Task: estimate the optB88-vdW result for Ag2B2S3Se (P1) (P1 order with 42% unlike pairs) (remark: doubtful: it includes the strain energy of another functional's geometry).
Answer: formation enthalpy -0.34 eV atom⁻¹

Q: What does PBEsol+D3(BJ) give for AuIn3P2Te2 (P-4m2)?
A: The formation enthalpy is -0.08 eV atom⁻¹.

Task: estimate the r2SCAN-L result for intermetallic CoNi3 (I4/mmm) (remark: doubtful: it includes the strain energy of another functional's geometry).
Answer: formation enthalpy 0.01 eV atom⁻¹

Q: What does GAM give for KTcCl6 (R-3m) (remark: doubtful: it includes the strain energy of another functional's geometry)?
A: The formation enthalpy is -0.82 eV atom⁻¹.

Q: What does r2SCAN give for the lead zinc tin sulfide Pb2ZnSnS4 (R-3m)?
A: The formation enthalpy is -0.56 eV atom⁻¹.

Task: estimate the r2SCAN result for Fe5Co2Ni (F222) (remark: doubtful: it includes the strain energy of another functional's geometry).
Answer: formation enthalpy 0.04 eV atom⁻¹

Q: What does PBEsol give for the calcium cobalt arsenide CaCo2As2 (I4/mmm)?
A: The formation enthalpy is -0.65 eV atom⁻¹.

Task: estimate the optB86b-vdW result for AgTi7 (Fm-3m) (remark: doubtful: it includes the strain energy of another functional's geometry).
Answer: formation enthalpy 0.09 eV atom⁻¹

Task: estimate the SevenNet-l3i5 (machine-learned potential) result for V2CrTe6 (C2/m) (remark: doubtful: it includes the strain energy of another functional's geometry).
Answer: formation enthalpy -0.27 eV atom⁻¹

Q: What does r2SCAN-L give for Ni4Mn3Fe (I4/mmm) (remark: doubtful: it includes the strain energy of another functional's geometry)?
A: The formation enthalpy is -0.09 eV atom⁻¹.

Task: estimate the RPA@r2SCAN result for the magnesium lanthanum nickel arsenide MgLaNi2As2 (P-3m1).
Answer: formation enthalpy -0.83 eV atom⁻¹

Q: What does PET-OMat-S (machine-learned potential) give for intermetallic Rh7Sn (Fm-3m)?
A: The formation enthalpy is -0.12 eV atom⁻¹.

Q: What does AM05 give for ClH4Na2O4Sc (P4/nmm) (remark: doubtful: it includes the strain energy of another functional's geometry)?
A: The formation enthalpy is -1.79 eV atom⁻¹.

Q: What does vdW-DF-C09 give for the aluminum indium nitride AlInN2 (P21/m) (remark: doubtful: it includes the strain energy of another functional's geometry)?
A: The formation enthalpy is -0.04 eV atom⁻¹.

Q: What does r2SCAN give for SrCuBi (P-6m2)?
A: The formation enthalpy is -0.60 eV atom⁻¹.

Task: estimate the RPA@r2SCAN result for the zirconium tungsten silicide Zr2WSi2 (P4/mbm).
Answer: formation enthalpy -0.73 eV atom⁻¹

Q: What does r2SCAN give for Sn2Ge3Si3 (Amm2)?
A: The formation enthalpy is 0.11 eV atom⁻¹.

Q: What does r2SCAN give for TiNb2AlC3 (R3m)?
A: The formation enthalpy is -0.45 eV atom⁻¹.

Q: What does SevenNet-l3i5+D3(BJ) (machine-learned potential) give for F6H8N2Ti (P-3m1)?
A: The formation enthalpy is -1.74 eV atom⁻¹.

Q: What does PET-OMat-S (machine-learned potential) give for Pb2SnZnSe4 (Pm)?
A: The formation enthalpy is -0.47 eV atom⁻¹.

Task: estimate the r2SCAN result for In3N2P (Cmc21).
Answer: formation enthalpy -0.14 eV atom⁻¹

Q: What does SG4 give for BiSbSe3 (C2/m)?
A: The formation enthalpy is 0.00 eV atom⁻¹.

Q: What does r2SCAN give for LiAg3HfTe4 (P-43m)?
A: The formation enthalpy is -0.58 eV atom⁻¹.

Task: estimate the r2SCAN result for the hafnium zirconium titanium silicide HfZrTi2Si8 (Pm).
Answer: formation enthalpy -0.55 eV atom⁻¹

Task: estimate the PBEsol result for N2PbSiTi4 (P2/m).
Answer: formation enthalpy -1.11 eV atom⁻¹

Q: What does PET-OMat-S (machine-learned potential) give for ScInAl2N4 (P3m1)?
A: The formation enthalpy is -1.04 eV atom⁻¹.

Q: What does r2SCAN give for ZrCu2Pb (P63/mmc)?
A: The formation enthalpy is -0.11 eV atom⁻¹.

Q: What does HSE06 give for the magnesium zinc selenide MgZn3Se4 (P-43m)?
A: The formation enthalpy is -1.00 eV atom⁻¹.

Task: estimate the HSE06 result for Mg5HgSSe5 (R3).
Answer: formation enthalpy -1.25 eV atom⁻¹

Task: estimate the HSE06 result for the gadolinium copper aluminum germanide GdCuAl4Ge2 (R-3m).
Answer: formation enthalpy -0.38 eV atom⁻¹

Q: What does PET-OMat-S+D3(BJ) (machine-learned potential) give for the zirconium platinum silicide ZrPtSi (Pnma)?
A: The formation enthalpy is -1.24 eV atom⁻¹.

Q: What does PET-OMat-S (machine-learned potential) give for As3P2SbSc6 (Cm)?
A: The formation enthalpy is -1.32 eV atom⁻¹.